DFT results

LDA gives tetragonal perovskite BaTiO3 (remark: doubtful) a hole mass (harmonic mean over directions) of 1.139 m_e.
TM predicts that MoCr5AlGa (space group Pmm2) (1:1 superlattice) (remark: doubtful: the cell isn't fully relaxed) has a volume of 12.3 Å³/atom.
SCAN predicts that CrNi4 (space group I4/m) (remark: doubtful: it includes the strain energy of another functional's geometry) has a formation energy of 0.06 eV/atom.
r2SCAN predicts that V2Fe (space group I4/mmm) (remark: doubtful) has a volume of 12.6 Å³/atom.
PBEsol+DMFT predicts that LuScMn2Ru2Si4 (space group C222) has a largest lasting moment of a d shell in the paramagnet of 2.560 μB and a largest instantaneous moment of a d shell of 2.944 μB.
PBEsol predicts that Zn2Hg4TeSSe4 (space group Cm) (2 + 2 superlattice) has a volume of 26.9 Å³/atom.
PBEsol gives MgAlY6C2 (space group P4/mmm) (2 + 2 superlattice) a volume of 23.3 Å³/atom.
PBEsol gives CrFe2Ru (space group I-4m2) (remark: doubtful) a lattice constant a of 3.588 Å, a lattice constant c of 7.088 Å, a density of 9.636 g/cm³, a mean distance to the nearest neighbour of 2.522 Å and a mean distance from Fe to its 12 nearest neighbours of 2.527 Å.
HSE06 gives CuAgP2N4 (space group P2221) (2:2 superlattice) a volume of 10.3 Å³/atom.
r2SCAN+SOC gives NbW2Al (space group P4/mmm) a formation energy of 0.07 eV/atom.
LDA gives rutile WO2 (space group P42/mnm) a density of states within about 0.4 eV of the Fermi level of 0.304 states/eV per atom.
BLYP predicts that Pt2Ag (space group P-3m1) has a density of states within about 0.4 eV of the Fermi level of 1.097 states/eV per atom.